crystal  symmetry  system  theory  result
B3 beryllium sulfide  -  +1.5% biaxial strain in the (111) plane  HSE  mean electron effective mass 0.36 m_e
Cu₄La₄As₃P  Imm2  -  PET-OMat-S (machine-learned potential)  volume 21.2 Å³/atom
NbBiCa₂O₆  C2/m  -1% uniaxial strain along [010]  DD-r2SCANH  theoretical band gap 3.34 eV
TaNbCo2Si4  P-4m2  -  PET-OMat-S (machine-learned potential)  lowest optical phonon at the zone centre (negative if imaginary) -122.0 cm⁻¹
Bi₂SbTe₃  P3̄m1  -1.5% uniaxial strain along [0001]  HSE06+D3(BJ)  theoretical band gap 0.00 eV
C14H8CuP6O2  P-1  at 3 GPa  rev-vdW-DF2  density of states within about 0.4 eV of the Fermi level 0.101 states/eV per atom
bismuth scandate (BiScO₃)  R3c  -  vdW-DF-C09  mean electron effective mass 0.73 m_e
AuRuTi₄  P4/mmm  -  optPBE-vdW  volume 16.4 Å³/atom
Ca₄Mg₂As₂BiSb  Cm  -0.5% uniaxial strain along [001]  r²SCAN  volume 28.3 Å³/atom
TaNbW4  C2/m  -  PET-MAD-S 1.6 (machine-learned potential)  volume 16.6 Å³/atom
MgZn7S4Se4  P3m1  -  PET-OMat-S (machine-learned potential)  shear modulus (Hill average) 27.04 GPa; Young's modulus (Hill average) 70.55 GPa; elastic constant C11 99.18 GPa; elastic constant C12 45.20 GPa; elastic constant C13 34.47 GPa; elastic constant C33 114.8 GPa
ZrMnY₂S₆  R3  -  GGA-PBEsol  lowest optical phonon at the zone centre (negative if imaginary) 84.84 cm⁻¹